crystal & symmetry & case & theory & remark & result \\
\hline
Si-Si bond oxidation in an aqueous medium with HO2⁻ as the oxidant (silicon represented by a Si(SiH3)2(OH)-SiH3 cluster) & - & 2 additional explicit water molecules, 1 M etchant, stepwise oxidation & r²SCAN-D4/SMD//B3LYP-D4 & this method missed its lab check & Gibbs energy of the reactant complex relative to the separated reactants (25 °C) -13.2 kJ/mol; Gibbs energy of the first transition state relative to the separated reactants (Si-O forms, 25 °C) 16.7 kJ/mol; Gibbs energy of the intermediate relative to the separated reactants (adduct, 25 °C) -4.0 kJ/mol; Gibbs energy of the second transition state relative to the separated reactants (Si-O forms, Si-Si breaks, O-O breaks and H transfer, 25 °C) -13.6 kJ/mol; Gibbs energy of the product complex relative to the separated reactants (25 °C) -521.9 kJ/mol \\
α-In2Se3-type monolayer of In2S3 in its polar form & - & the polar form is taken with its fourfold metal below and sixfold above, doped by two symmetric gates, carriers at 300 K, atoms held fixed & LDA & not checked against measurements; rough if the carriers fill a light pocket & Fermi level minus the valence band maximum with 10×10¹³ holes per cm² -25 meV; Fermi level minus the valence band maximum with 3×10¹³ holes per cm² 19 meV; Fermi level minus the valence band maximum with 1×10¹³ holes per cm² 51 meV; Fermi level minus the conduction band minimum with 1×10¹³ electrons per cm² 91 meV; Fermi level minus the conduction band minimum with 3×10¹³ electrons per cm² 273 meV \\
indium gallium zinc oxide & No. 160 & tantalum replacing gallium (Ta_Ga), modeled as ordered, 1 x 10^20 defects per cm^3 of charge +2, ignoring phonon scattering by free carriers, mean over all directions & HSE06 (partly with r²SCAN force constants) + T-matrix and Boltzmann transport & the same calculation in r2SCAN missed its lab check on dopants that give free carriers; the defect's scattering is probably a little low; the real, disordered material conducts heat much less well & lattice thermal conductivity at 300 K (with only the defect's force-constant change) 23.1 W/(m K) \\
CH2CCH* + O* -> CH2CC* + OH* on Cu (111) & - & - & optB88-vdW//rev-vdW-DF2 & not checked against measurements & reaction energy (each species adsorbed separately) -0.19 eV \\
OH-terminated amorphous HfO2 (6.7 OH nm⁻²) & - & reaction O-H* + Hf(MeCp)2Me2 → O-Hf(MeCp)2Me* + CH4 (Hf(MeCp)2Me2 = dimethylbis(methylcyclopentadienyl)hafnium) at a full inhibitor layer of butanethiol (bound by BuSH + OH* → C4H9S* + H2O; 3.3 per nm²), A = 1.19 nm² per cell & HSE06-D3(BJ)//r²SCAN+rVV10 & not checked against measurements; a surface atom is drawn up, over an unknown barrier; one patch of a glass that a learned potential made & reaction energy (from the separated reactants to the adsorbed products) -0.43 eV; reaction energy (from the separated reactants to the separated products) -0.89 eV \\
fifth transition state in the aqueous cleavage of the Si-N bond of Si(NH2)2(OH)-NHSiH3 (a cluster model of silicon nitride) by water (helped by H2PO4⁻) & - & 3 further explicit waters, etchant at 1 mol/L, associative path; at this point: Si-O breaks & ωB97M-V/SMD//B3LYP-D4 & - & Si-N Wiberg bond order (bond to the leaving group) 0.74; intrinsic atomic orbital charge on the central Si 1.79 e; intrinsic atomic orbital charge on the leaving N -1.20 e \\
a random wurtzite Al0.917Y0.083N alloy & - & - & r2SCAN & - & mean Bader charge of Al 2.50 e; mean Bader charge of Y 1.98 e; mean Bader charge of N -2.45 e \\
isolated slab with 6 metal-atom layers built from bulk P42/nmc ZrO2 in the (001) orientation & - & indexed using lattice parameters 3.6, 3.6 and 5.2 Å, applied biaxial strain of +3%, nothing adsorbed, symmetry-restricted geometry & r²SCAN+rVV10 & not checked against measurements; keeps its phase only while its symmetry is held & mean cation Bader charge in cation layer 1 (counted from the surface, mean of both faces) 2.61 e; mean cation Bader charge in cation layer 2 (counted from the surface, mean of both faces) 2.67 e; mean cation Bader charge in cation layer 3 (counted from the surface, mean of both faces) 2.68 e \\
aqueous oxidation of the Ge-Ge bond of GeH3-GeH3 (a cluster model of germanium) by H2O2 & - & 3 additional explicit water molecules, 1 M etchant, single-step oxidation & PBE0-D3(BJ)/SMD//B3LYP-D4 & this method missed its lab check; the change with temperature is unreliable; B3LYP-D4 and ωB97M-V disagree, so the saddle may be misplaced; ωB97M-V's barriers for Ge and SiGe are far above those from measured etch rates & log10 of the Eyring rate per bond in s⁻¹ (80 °C, 1 mol/L of etchant) -11.6 \\
methylated amorphous SiO2 (a model of SiOCH), with 2.8 Si-CH3 and 1.4 OH per nm² & - & reaction O-H* + Ge2H6 → O-GeH2(GeH3)* + H2, 1.45 nm² cell, gas at 10 Pa & transition-state theory on r²SCAN+rVV10 & this method missed its lab check on sticking probabilities; one patch of a glass that a learned potential made; the slab may have a lower form & log10 of the net rate per site in s⁻¹, ignoring competing reactions (150 °C) -17.8; log10 of the net rate per site in s⁻¹, ignoring competing reactions (250 °C) -14.4; log10 of the net rate per site in s⁻¹, ignoring competing reactions (350 °C) -12.0; log10 of the net rate per site in s⁻¹, ignoring competing reactions (450 °C) -10.3 \\
TiI4 on a Si(100)-(2×1) slab whose dimers each hold one OH and one H, with all OH on the same side of the row & - & 0.85 intact molecules per nm² & r²SCAN+rVV10 & - & shortest bond from adsorbate Ti to surface O 2.20 Å; shortest hydrogen bond (O-H···I, from the surface's H to the acceptor) 2.84 Å; largest change in I-Ti bond length on adsorption 0.075 Å \\
tetragonal (P42/nmc) HfO2 with La on 6.25% of the cation sites and F on 3.12% of the anion sites & - & stress-free, one quasi-random Hf30La2O62F2 cell & HSE06 & the same calculation in r2SCAN+rVV10 missed its lab check; the tetragonal cell is distorted, and is tetragonal only on average; linear only in small fields; functionals disagree widely & mean static permittivity (at fixed strain) 29.2; lowest principal static permittivity (at fixed strain) 17.8; middle principal static permittivity (at fixed strain) 32.2; highest principal static permittivity (at fixed strain) 37.7 \\
a-Al2O3/a-InGaZnO4 interface with a nearby oxygen vacancy & - & depth in a-Al2O3 = 5.1 Å, relative to interface 1 & HISS & one site in one model; one charge is only metastable; a nearby site is lower; a lower state of another sort isn't counted; a lower structure may be missing; the same calculation in HSE06 missed its lab check & transition level above valence band of amorphous InGaZnO4 (+2/+1) 4.19 eV; transition level above valence band of amorphous InGaZnO4 (+2/0) 4.12 eV \\
Ir(111) with one atom added on the surface & - & reaction Ir(hfac)3* → Ir(hfac)3(g) at the added Ir atom (originally bonded to 3 Ir), surface area of 1.59 nm² per cell & RPBE//r²SCAN+rVV10 & not checked against measurements & desorption energy of the etch product -2.20 eV \\
amorphous oxide of Ga and Zn in the atomic ratio 1:1 & - & Ga atom (with a share of the trapped electrons; neighbours O at 1.89, 2.01 and 2.05 Å; nearest metal Zn at 2.41 Å; 2.92 Å from the defect) at interstitial H (charge -1; as a hydroxyl; nearest metals Ga at 2.4 Å, Zn at 2.4 Å, Ga at 2.7 Å, Ga at 2.8 Å and Ga at 2.8 Å) & HSE06 ΔSCF on r²SCAN geometries & not checked against measurements; a learned potential made the glass; metals trap two of the electrons, and in HSE06 such forms are almost never as stable as charge +1; includes a lasting rearrangement of the glass; without the cell's charged background, about 0.2 eV higher per unit of positive charge & core-level Ga 2p binding-energy shift (relative to its element's mean in the defect-free film) -0.78 eV \\
the aqueous cleavage of the Ge-H bond of GeH(GeH3)2-H (a cluster model of germanium) by H3PO4 & - & 3 further explicit waters, etchant at 1 mol/L, direct path with no adduct & PBE0-D3(BJ)/SMD//B3LYP-D4 & this method missed its lab check; ωB97M-V's barriers for Ge and SiGe are far above those from measured etch rates & Gibbs energy barrier at 25 °C (largest rise from the reactants or any minimum reached first) 144.2 kJ/mol; log10 of the Eyring rate per bond in s⁻¹ (25 °C, 1 mol/L of etchant) -12.5 \\